Simulation summary

Formula & Space group & Theory & dip position in the reflection spectrum [nm] & Reflectance at the dip [%] \\
\hline
Sc6Mg2O & Fm-3m & r²SCAN & 460 & 37 \\
Y3CuSe2 & C2/m & r²SCAN & 440 & 23 \\
PdAlTe2 (palladium aluminum telluride) & No. 160 & r2SCAN+rVV10 & 570 & 21 \\
Nb2Pd9Zn & P4/mmm & r²SCAN & 440 & 59 \\
Zr-Ag-In compound Zr2AgIn & No. 139 & r²SCAN & 510 & 45 \\
Ba-Pd-In-Bi compound Ba2Pd4InBi3 & No. 115 & r2SCAN+rVV10 & 480 & 27 \\
Hf2Ni4GaAl & P-3m1 & r²SCAN & 620 & 39 \\
ordered GeSe0.8S0.2 & No. 12 & r²SCAN & 410 & 65 \\
Ca2BiS & R-3m & r2SCAN+rVV10 & 490 & 18 \\
Sc-Ru-Ag compound Sc6Ru5Ag & No. 71 & r²SCAN & 460 & 39 \\
Mg-Ag-Zn compound MgAgZn2 & No. 119 & r²SCAN & 490 & 74 \\
Sr-Rh compound Sr2Rh & No. 225 & r²SCAN & 400 & 42 \\
YZr4S8 (yttrium zirconium sulfide) & No. 166 & r²SCAN & 750 & 9 \\
Mg2RhSi & P63/mmc & r²SCAN & 650 & 51 \\
SrZn2Al2 & I4/mmm & r²SCAN & 710 & 50 \\
Sr2MnRhO6 (strontium manganese rhodium oxide) & No. 87 & r2SCAN+U & 490 & 21 \\
Ta-Rh-Zn compound TaRh4Zn3 & No. 123 & r²SCAN & 740 & 50 \\
BiPdF6 (bismuth palladium fluoride) & No. 225 & r²SCAN & 720 & 1 \\
Sc-Pd-Pt-Au compound ScPdPtAu & No. 119 & r²SCAN & 460 & 46 \\
Ti-Fe-Cu compound Ti2FeCu & No. 225 & r²SCAN & 610 & 43 \\
Sc-Pd-Zn compound ScPdZn2 & No. 63 & r²SCAN & 610 & 56 \\
Ca-Mg-Cu-Sn compound CaMg2Cu2Sn2 & No. 166 & r²SCAN & 510 & 45 \\
Ca2Au4SnGe3 (calcium gold tin germanide) & No. 115 & r²SCAN & 570 & 41 \\
Y2Pt4Ge3Si & P-4m2 & r²SCAN & 480 & 37 \\